First-principles data

Compound	Space group	Functional	Remark	Theoretical energy gap [eV]
SrSm2Se4	I-42d	GW (G0W0@r2SCAN)	4f levels left out	3.06
NaHfON	P2_1/m	DFT-HSE06	-	3.94
Cu3Zn2Ga3S8	P222	DFT-HSE06	-	2.04
NaCuTe	I4mm	an optimally tuned hybrid with spin-orbit coupling	-	1.99